GaAl2As2Sb (Imm2), (010) surface, 18.5 Å film
functional: r2SCAN+D3(BJ)-ATM
calculated minimum direct band gap: 1.469 eV

InScSe2 (R-3m), (11-20) surface, 7.7 Å thick
functional: DFT (r2SCAN)
calculated minimum direct band gap: 1.446 eV

MoW4S7Se3 (Cm), two-dimensional structure, 1L
functional: HSE06+D3(BJ)
calculated minimum direct band gap: 2.212 eV

CdHg4ZnS6 (Cm), (010) surface, 12.2 Å film
functional: HISS
calculated minimum direct band gap: 2.038 eV

Rb2CdZn2O4 (C2/m), (110) surface, 13.1 Å film
functional: N12-SX
remark: doubtful: the cells may differ in a second way, such as a distortion that only some of them made, so their differences needn't come from the stated change
calculated minimum direct band gap: 2.965 eV

AlSc6N7 (C2/m), (001) surface, 13.8 Å thick
functional: HSEsol
calculated minimum direct band gap: 1.606 eV

Al3InBAs5 (R3m), (11-20) surface, 5.9 Å thick
functional: hybrid DFT (HSE06)
calculated minimum direct band gap: 0.623 eV

ordered CdS0.75Se0.25 (Pmn2_1)
functional: HISS
calculated minimum direct band gap: 2.447 eV